| compound | symmetry | case | theory | result |
|---|---|---|---|---|
| HfVS$_4$ | #187 | (0001) biaxial strain, ε = +1.6% | LDA | mean density of states in a window of roughly ±0.2 eV centred on E$_F$ 0.441 states/eV per atom; spin polarization P close to the Fermi level -51.32 %; maximum site-projected spin moment 0.623 μ_B |
| ordered ZnS$_{0.5}$Te$_{0.5}$ | #160 | (0001) biaxial strain, ε = +1.6% | PET-OMAD-S (machine-learned potential) | lowest zone-centre optic mode frequency (negative when imaginary) 50.92 cm^-1 |
| ScB$_7$N$_8$ | #8 | - | r2SCAN+D3(BJ) | atomic volume 9 Å3/atom |
| ordered Si$_{0.5}$Ge$_{0.5}$ | #156 | - | r2SCAN | heat of formation 0.0 eV per atom |